Simulation summary

Ba2OS(11-20) surface [R-3m, #166], t_film = 4.1 Å
functional: PBEsol
ionization potential: 3.8 eV

MoTe2, freestanding sheet
functional: r2SCAN
ionization potential: 5.0 eV